Computed values

- a-InGaZnO4 (6.9 OH/nm²), surface Ga atom (bonded to 4 O; 1.7 Å below the adsorbate-free surface's top heavy atom; one of 2 alike) beside the adsorbed product of the step O-H* + O-Mg(C5H5)* → (O)2Mg* + CpH (earlier: MgCp2 binds at O-H and loses Cp as CpH), coverage 0.86 per nm²: r2SCAN ΔSCF on r2SCAN+rVV10 geometries (remark: its lab check passed, but had no case like this; one small patch, and a learned potential made the glass; the surface is metastable, as it has a lower form; its calibration, in a metal, may not carry over; the product may have lower forms) core-level Ga 2p3/2 binding energy (from the vacuum level of the adsorbate-free surface, calibrated to one measured line) 1121.59 eV
- bare amorphous Al2O3, surface Al atom (bonded to 3 O, and to Cl of the adsorbate; 0.2 Å below the adsorbate-free surface's top heavy atom) beside reacted TiCl4 (split into Cl3Ti (on Al and O) and Cl (on Al)), coverage 0.90 per nm²: HSE06 ΔSCF on r2SCAN+rVV10 geometries (remark: its lab check passed, but had no case like this; one small patch, and a learned potential made the glass; other products may be lower) core-level Al 2p3/2 binding-energy shift (relative to the substrate's own line) 0.47 eV
- 4H-SiC, H hopping between interstitial positions, path: the lowest for long-range travel within one plane, charge -1: r²SCAN (remark: a rival form or path lies close; not checked against measurements) migration volume (positive if pressure raises the barrier) 2.6 Å³, slope of the migration barrier with tensile biaxial strain in the (001) plane -60 meV/%, slope of the migration barrier with tensile strain under uniaxial stress along [100] (minimum over orientations) -39 meV/%, slope of the migration barrier with tensile strain under uniaxial stress along [100] (maximum over orientations) -16 meV/%
- low-cristobalite SiO2(101) with 4.9 single silanol groups per square nanometre, reaction O-SiMe3* + Hf(NEtMe)4 → O-Hf(NEtMe)3* + SiMe3(NEtMe) (inhibitor's displacement; following O-H* + SiMe3(NMe2) → O-SiMe3* + HNMe2; the grafted Si is bonded to one O of the surface), 1.63 nm² cell: r2SCAN+rVV10 (remark: not checked against measurements; a higher saddle may lie on the way; other bonds change too) reverse barrier (from the adsorbed products) 2.03 eV
- beta-Si3N4 in P6_3/m, hexagonal, C(N)-Ge(Si) associate, charge +1, on the N site with 3 Si at 1.73 Å, atom: N with 2 Si at 1.72 to 1.73 Å and 1 Ge at 1.82 Å, 1.8 Å from the defect: r2SCAN ΔSCF (remark: such values missed their lab check) core-level N 1s binding-energy shift (relative to the same site in the perfect crystal) 0.48 eV, core-level N 1s binding-energy shift (relative to the mean over N's sites in the perfect crystal) 0.58 eV, initial-state part of the N 1s shift (relative to the same site in the perfect crystal) 0.69 eV, final-state (screening) part of the N 1s shift (relative to the same site in the perfect crystal) -0.21 eV
- gas-phase electron-impact dissociative ionization e + CoFCl2 → CoCl2⁺ + F + 2e: B2GP-PLYP-D3(BJ)//ωB97X-D3(BJ) (remark: not checked against measurements) thermochemical threshold energy at 0 K 13.25 eV
- CdS in P6_3mc, hexagonal, intrinsic I_1 fault on the (0001) plane, under 2% tensile biaxial strain in the plane, repeated every 50 Å: HSE06 on r2SCAN geometries (remark: not checked against measurements) calculated band gap narrowing 0.016 eV, valence band edge relative to the perfect crystal's 0.005 eV, conduction band edge relative to the perfect crystal's -0.011 eV, calculated band gap without the fault 2.121 eV
- cluster of 3 cobalt atoms on the ruthenium (0001) surface with a quarter monolayer of oxygen ordered (2×2) in hcp hollow sites, lowest form found, unreacted with the surface: r2SCAN+rVV10 (remark: this method missed its lab check; the program warned about an electronic state; the slab's magnetism may be an artefact) binding energy per atom against isolated adatoms (positive if bound) 0.59 eV, binding energy per atom against free atoms (positive if bound) 4.01 eV
- the aqueous cleavage of the Ge-Ge bond of GeH2(OH)-GeH3 (a cluster model of germanium) by F⁻, 3 further explicit waters, etchant at 1 mol/L, associative path: PBE0-D3(BJ)/SMD//B3LYP-D4 (remark: this method missed its lab check; no saddle was found, so a constrained structure stands in for it; in ωB97M-V/SMD it lies below a neighboring minimum, so is no barrier from that side) Gibbs energy of the third transition state relative to the separated reactants (Ge-O forms, 25 °C) 113.8 kJ/mol
- free-standing HfO2 slab (parent phase: polar orthorhombic Pca21, orientation: (010), cation layers: 6), polar axis c, bare: HSE06 on r2SCAN+rVV10 geometries (remark: not checked against measurements) surface energy (mean of both faces) 1.9 J/m², energy relative to the bulk monoclinic (P21/c) phase 600.4 meV per cation, energy of the crystal that it was cut from relative to the bulk monoclinic (P21/c) phase 72.4 meV per cation, magnitude of the difference between its faces' vacuum levels 0.00 eV
- ring opening of adsorbed cyclo[CCHCHCHCH] to CHCHCHCHC* on Rh(111): rev-vdW-DF2 C-C distance in the transition state (breaking bond) 1.98 Å, magnitude of the transition state's imaginary frequency (rigid slab) 454 cm-1, net Bader charge on the adsorbate in the transition state -0.39 e, zero-point correction to the forward barrier -0.07 eV
- slab of Si0.5Ge0.5(100)-(2×1) with each dimer atom's dangling bond saturated by one H and a further 1.6 O atoms adsorbed per nm², 1.23 nm² cell: HSE06//r2SCAN+rVV10 (remark: a rebuilt layer, which a real surface needn't reach; one random arrangement of the alloy; r2SCAN+rVV10 missed its lab check on level shifts) shift of the vacuum level from the unmodified surface (against the potential deep in the slab) 0.07 eV
- a parallel bilayer of boron phosphide on WS2 sliding from AbA Bc to AbA Ca stacking, sites lettered from the bottom, anions in capitals, strained to a common lattice: optB86b-vdW (remark: not checked against measurements) lattice constant 3.190 Å
- hydrogenated amorphous silicon nitride (SiN:H) with 20% H (modelled as Si44N62H26), one Ne atom, at one cell's bottleneck, in a ring of 6 Si and 6 N atoms, centred 1.66 Å from the nearest atom of the undisturbed glass, closest contact Ne to H 1.96 Å: r2SCAN+rVV10 (remark: not checked against measurements; the glass is a bond-switching model) barrier to permeation (highest point of the easiest path through the glass, relative to the free gas) 1.72 eV, barrier to diffusion (highest point of the easiest path through the glass, relative to the lowest site) 1.74 eV, zero-point correction to the barrier to permeation 0.04 eV
- gaseous NbF5(CO)⁺, doublet, rearranged, cation of: carbonylpentafluoroniobium: ωB97X-D3(BJ) shortest Nb-F distance 1.788 Å, Nb-C distance 3.516 Å
- bare (001) surface of C54-TiSi2, C atom (bonded to 2 C and F, and to Si of the surface) of intact adsorbed hexafluorobutadiene, coverage 0.64 per nm²: r2SCAN ΔSCF on r2SCAN+rVV10 geometries (remark: not checked against measurements; the thin slab distorts; the surface is metastable, as it has a lower form; at best metastable, as a reacted form is lower) core-level C 1s binding-energy shift (relative to C bonded to 2 C and F in gaseous C4F6, after adding the adsorbate-free surface's work function) -4.31 eV, initial-state part of the C 1s shift (relative to C bonded to 2 C and F in gaseous C4F6, after adding the adsorbate-free surface's work function) -0.40 eV, final-state (screening) part of the C 1s shift (relative to C bonded to 2 C and F in gaseous C4F6, after adding the adsorbate-free surface's work function) -3.91 eV
- the aqueous cleavage of the Si-Si bond of SiH2-SiH2 in the ring SiH2(SiH2)3 (a cluster model of amorphous silicon) by water, 3 further explicit waters, in pure water, direct path with no adduct: PBE0-D3(BJ)/SMD//B3LYP-D4 (remark: this method missed its lab check) Gibbs energy barrier at 25 °C (largest rise from the reactants or any minimum reached first) 93.7 kJ/mol, log10 of the Eyring rate per bond in s⁻¹ (25 °C, in pure water) -3.6
- Si-doped SrHfO3 perovskite (1 Si replacing Hf per 8 f.u.), stress-free, space group R-3, pseudocubic axes a ≤ b ≤ c: PBEsol (remark: the same calculation in r2SCAN+rVV10 missed its lab check) soft-mode frequency along a 71 cm-1, soft-mode frequency along b 71 cm-1, soft-mode frequency along c 71 cm-1, soft-mode share of the ionic permittivity along a 0.17, soft-mode share of the ionic permittivity along b 0.17, soft-mode share of the ionic permittivity along c 0.17
- bare W(110) surface, bis(cyclopentadienyl)dihydridomolybdenum adsorbed on a full inhibitor layer of (dimethylamino)trimethylsilane (bound by SiMe3(NMe2) → SiC5H14N* + ½ H2; 2.0 per nm²), 1.48 nm² cell, gas at 10 Pa: transition-state theory on optB88-vdW//r2SCAN+rVV10 (remark: not checked against measurements; with estimated vibrations) log10 of the equilibrium fractional coverage by the intact molecule, ignoring reactions (250 °C) -6.4
- Sr-doped monoclinic HfO2 (P21/c) with Sr on 3.12% of cation sites and charge-compensating vacancies on 1.56% of O sites, clamped to the polar phase's (001) plane at -1% biaxial strain, in its own lowest orientation, one quasi-random Hf31SrO63 cell: r2SCAN+rVV10 (remark: not checked against measurements) mean static permittivity (at fixed strain) 17.0, static permittivity normal to the film (at fixed strain, with its long axis along the film's normal and its twofold axis in the film's plane) 14.7, mean optical permittivity 4.56, lowest principal static permittivity (at fixed strain) 14.3, middle principal static permittivity (at fixed strain) 18.0, highest principal static permittivity (at fixed strain) 18.6
- Ge(C3H2O4)(OH)4²⁻ (aq), trigonal bipyramidal, singlet, ligand bound by 1 carboxyl O; ligand, in any protonation state: malonate: B3LYP-D4/C-PCM with no outer waters O-H bond length of the most positive H 0.970 Å, zero-point energy 286.9 kJ/mol, coordination number of Ge 5
- C2H4 on a distorted clean cubic TaN(100) surface, coverage 0.65 per nm², intact: RPBE (remark: the thin slab distorts; the surface is metastable, as it has a lower form) shortest bond from adsorbate C to surface Ta 2.24 Å
- the gas-phase ligand exchange NbBr5 + SiH3N(CH3)2 → Nb(N(CH3)2)Br4 + SiH3Br: PBE0-D3(BJ)//ωB97X-D3(BJ) (remark: not checked against measurements) reaction enthalpy at 298 K -45.2 kJ/mol
- dissociative electron attachment to gas-phase Zr(O)H2 yielding O⁻ and ZrH2: ωB97M-V//ωB97X-D3(BJ) (remark: not checked against measurements) thermochemical threshold energy at 0 K 6.38 eV
- TiO2 in its rutile form, (101) film clamped to the lattice of WO2, space group P1, the ideal rutile cell's axes: LDA (remark: not checked against measurements; undoped rutile TiO2 comes out much too soft) mean polar displacement of Ti along a 0.001 Å, mean polar displacement of Ti along b 0.001 Å, mean polar displacement of Ti along c 0.003 Å, ionic polarization from formal charges 0.7 μC/cm²
- amorphous Ga-Zn-O with Ga:Zn = 1:1, O atom (bonded to 1 Ga and 2 Zn; 3.96 Å from the defect) at interstitial H (charge +1; as a hydroxyl; nearest metals Ga at 2.2 Å, Zn at 2.4 Å, Zn at 2.5 Å, Zn at 2.6 Å and Ga at 2.7 Å): r²SCAN (remark: such values missed their lab check; a learned potential made the glass) quadrupole coupling C_Q of ¹⁷O 4.34 MHz, field-gradient asymmetry η 0.82
- rutile TiO2 with 4 Al for Ti and 2 O vacancies in 8 formula units, lowest arrangement found, stress-free, space group P1: r2SCAN+rVV10 (remark: not checked against measurements; the rutile cell is probably only metastable) effective coordination number of Al 4.7, largest displacement of Al from its ideal site 0.60 Å, largest displacement of O from its ideal site 0.43 Å
- the gas-phase dissociation AlH2(nPr)⁺ → AlH(nPr)⁺ + H: ωB97M-V//ωB97X-D3(BJ) (remark: not checked against measurements) dissociation energy at 0 K 1.02 eV
- theta-CuAl2, Ti(Al): PBEsol (remark: not checked against measurements) lowest principal value of the elastic dipole (positive if it expands the crystal) -2.0 eV, middle principal value of the elastic dipole (positive if it expands the crystal) -0.1 eV, highest principal value of the elastic dipole (positive if it expands the crystal) 0.6 eV
- one Ca atom on free-standing pristine monolayer h-BN: RPBE on r2SCAN+rVV10 geometries (remark: the same calculation in r2SCAN+rVV10 missed its lab check) binding energy (at its deepest site, against the free atom, positive if bound) -0.10 eV, energy relative to the free atom (at the transition state for passing through) 7.68 eV
- the reaction cyclo[CCCH2CH2CCCH2CH2]* + O* → cyclo[CCCH2CH2CCCH2CH]* + OH* on Ir(211): rev-vdW-DF2 (remark: not checked against measurements) reaction energy (each species adsorbed separately) -0.20 eV
- B at the Cu(111)/bcc Ta(110) coincidence interface, one solute atom per 0.78 nm², matched at 14:10 surface cells, rotated by 10.2°, Ta strained by 3.1% and -2.7%: r²SCAN (remark: this method missed its lab check; an idealized interface, with no sites tried inside the Ta; the conductor would break within itself first) Rice-Wang change in the work of separation per solute atom (negative if embrittling) (solute on the Ta fracture surface) -0.02 eV, change in the work of separation per area (solute on the Ta fracture surface) 0.00 J/m²